- AlW2NbC2 in P6_3/mmc: HSE06 calculated electronic band gap 0.00 eV
- Zn7Ni in Fm-3m: SevenNet-0 (machine-learned potential) lowest ω_opt(Γ) (< 0 if imaginary) 52.87 1/cm